- amorphous InGaZnO4 of low density (4.75 g/cm³), O atom (bonded to 2 In and 1 Ga; 3.94 Å from the defect) at an O vacancy holding one H (charge +1; as H on metal; the missing O was bonded to 3 In; nearest metals In at 2.2 Å, In at 2.2 Å, In at 3.0 Å, Zn at 3.2 Å and In at 3.7 Å): HSE06 on r2SCAN geometries (remark: such values missed their lab check; a learned potential made the glass) ¹⁷O NMR quadrupolar coupling parameter C_Q 4.52 MHz